Calculated properties

r²SCAN+rVV10 predicts that WMoS2Se2 (space group P3m1) has a volume of 19 Å³/atom.
MACE-MPA-0 (machine-learned potential) gives CdMnSeTe (space group #156) an elastic constant C44 of 10.80 GPa, a Poisson's ratio (Hill average) of 0.347, a longitudinal speed of sound in a polycrystal of 3.318 km/s, a transverse speed of sound in a polycrystal of 1.607 km/s and an elastic Debye temperature of 170.1 K.